PdAu6In2 (C2/m, monoclinic) | r²SCAN | formation energy -0.20 eV atom⁻¹